orthorhombic Nd$_{2}$S$_{5}$Sn (#55); DFT (r2SCAN); V$_{zz}$(Sn) 3.11 ×10²¹ V/m²; Sn quadrupolar asymmetry parameter η$_{Q}$ 0.32
tetragonal GaSn$_{2}$Zn (#123); DFT (r2SCAN); V$_{zz}$(Zn) -0.85 ×10²¹ V/m²; Zn quadrupolar asymmetry parameter η$_{Q}$ 0.00; absolute value of the nuclear quadrupole coupling constant of zinc 2.51 MHz; highest pure quadrupole resonance frequency of zinc 0.753 MHz; V$_{zz}$(Ga) -2.47 ×10²¹ V/m²; Ga quadrupolar asymmetry parameter η$_{Q}$ 0.00
Ca2Pd2Hg (Immm); DFT (r2SCAN); V$_{zz}$(Ca) -1.84 ×10²¹ V/m²; Ca quadrupolar asymmetry parameter η$_{Q}$ 0.90; absolute value of the nuclear quadrupole coupling constant of calcium 1.82 MHz; highest pure quadrupole resonance frequency of calcium 0.355 MHz; V$_{zz}$(Pd) 11.5 ×10²¹ V/m²; Pd quadrupolar asymmetry parameter η$_{Q}$ 0.64
tetragonal BCaRu$_{2}$Sn$_{2}$ (#123); DFT (r2SCAN); V$_{zz}$(Ca) -0.38 ×10²¹ V/m²; Ca quadrupolar asymmetry parameter η$_{Q}$ 0.00; absolute value of the nuclear quadrupole coupling constant of calcium 0.373 MHz; highest pure quadrupole resonance frequency of calcium 0.080 MHz; V$_{zz}$(Ru) -4.37 ×10²¹ V/m²; Ru quadrupolar asymmetry parameter η$_{Q}$ 0.70
monoclinic FeH$_{3}$C$_{4}$PO$_{4}$ (#9); r2SCAN+rVV10; V$_{zz}$(Fe) 12.9 ×10²¹ V/m²; Fe quadrupolar asymmetry parameter η$_{Q}$ 0.08; V$_{zz}$(P) -4.97 ×10²¹ V/m²; P quadrupolar asymmetry parameter η$_{Q}$ 0.14
orthorhombic GeNaO$_{3}$Rb (#33); DFT (r2SCAN); V$_{zz}$(Rb) -3.23 ×10²¹ V/m²; Rb quadrupolar asymmetry parameter η$_{Q}$ 0.90; absolute value of the nuclear quadrupole coupling constant of rubidium 10.4 MHz; highest pure quadrupole resonance frequency of rubidium 5.87 MHz; V$_{zz}$(Na) 0.31 ×10²¹ V/m²; Na quadrupolar asymmetry parameter η$_{Q}$ 0.80
triclinic Ni$_{2}$Zn$_{13}$ (#2); DFT (r2SCAN); V$_{zz}$(Ni) -0.86 ×10²¹ V/m²; Ni quadrupolar asymmetry parameter η$_{Q}$ 0.78; absolute value of the nuclear quadrupole coupling constant of nickel 3.38 MHz; highest pure quadrupole resonance frequency of nickel 1.85 MHz
brannerite-type MgV2O6 (C2/m); DFT (r2SCAN); V$_{zz}$(Mg) -1.88 ×10²¹ V/m²; Mg quadrupolar asymmetry parameter η$_{Q}$ 0.78; absolute value of the nuclear quadrupole coupling constant of magnesium 9.06 MHz; highest pure quadrupole resonance frequency of magnesium 2.49 MHz; V$_{zz}$(V) 5.59 ×10²¹ V/m²; V quadrupolar asymmetry parameter η$_{Q}$ 0.34
rhombohedral Sc$_{3}$Se$_{8}$Tl$_{3}$U (#166); r2SCAN+rVV10; V$_{zz}$(Tl) -7.24 ×10²¹ V/m²; Tl quadrupolar asymmetry parameter η$_{Q}$ 0.03; V$_{zz}$(Sc) -0.34 ×10²¹ V/m²; Sc quadrupolar asymmetry parameter η$_{Q}$ 0.75; absolute value of the nuclear quadrupole coupling constant of scandium 1.80 MHz; highest pure quadrupole resonance frequency of scandium 0.362 MHz
Mg2Ag6Zn (P42/mnm); DFT (r2SCAN); V$_{zz}$(Mg) -0.10 ×10²¹ V/m²; Mg quadrupolar asymmetry parameter η$_{Q}$ 0.78; absolute value of the nuclear quadrupole coupling constant of magnesium 0.476 MHz; highest pure quadrupole resonance frequency of magnesium 0.131 MHz; V$_{zz}$(Zn) 1.56 ×10²¹ V/m²; Zn quadrupolar asymmetry parameter η$_{Q}$ 0.14
cubic MoTaZn$_{4}$ (#216); DFT (r2SCAN); V$_{zz}$(Ta) 0.00 ×10²¹ V/m²; V$_{zz}$(Mo) 0.00 ×10²¹ V/m²; V$_{zz}$(Zn) 2.94 ×10²¹ V/m²; Zn quadrupolar asymmetry parameter η$_{Q}$ 0.00; absolute value of the nuclear quadrupole coupling constant of zinc 8.67 MHz; highest pure quadrupole resonance frequency of zinc 2.60 MHz
hexagonal B$_{2}$Rh$_{6}$Sn$_{5}$ (#189); DFT (r2SCAN); V$_{zz}$(Rh) -4.17 ×10²¹ V/m²; Rh quadrupolar asymmetry parameter η$_{Q}$ 0.59
tetragonal Al$_{2}$MgPd$_{3}$ (#123); DFT (r2SCAN); V$_{zz}$(Mg) -0.46 ×10²¹ V/m²; Mg quadrupolar asymmetry parameter η$_{Q}$ 0.00; absolute value of the nuclear quadrupole coupling constant of magnesium 2.23 MHz; highest pure quadrupole resonance frequency of magnesium 0.668 MHz; V$_{zz}$(Al) -0.01 ×10²¹ V/m²
Lu$_{2}$O$_{7}$Rh$_{2}$ pyrochlore; DFT (r2SCAN); V$_{zz}$(Lu) -26.3 ×10²¹ V/m²; Lu quadrupolar asymmetry parameter η$_{Q}$ 0.00; absolute value of the nuclear quadrupole coupling constant of lutetium 2218 MHz; highest pure quadrupole resonance frequency of lutetium 475 MHz; V$_{zz}$(Rh) -7.41 ×10²¹ V/m²; Rh quadrupolar asymmetry parameter η$_{Q}$ 0.00
cubic AuGaZr$_{6}$ (#200); DFT (r2SCAN); V$_{zz}$(Zr) 12.3 ×10²¹ V/m²; Zr quadrupolar asymmetry parameter η$_{Q}$ 0.39; absolute value of the nuclear quadrupole coupling constant of zirconium 52.4 MHz; highest pure quadrupole resonance frequency of zirconium 15.3 MHz; V$_{zz}$(Au) 0.00 ×10²¹ V/m²; V$_{zz}$(Ga) 0.00 ×10²¹ V/m²
hexagonal AgBaP (#194); r2SCAN+rVV10; V$_{zz}$(Ba) -3.39 ×10²¹ V/m²; Ba quadrupolar asymmetry parameter η$_{Q}$ 0.00; absolute value of the nuclear quadrupole coupling constant of barium 19.4 MHz; highest pure quadrupole resonance frequency of barium 9.68 MHz; V$_{zz}$(Ag) 23.5 ×10²¹ V/m²; Ag quadrupolar asymmetry parameter η$_{Q}$ 0.00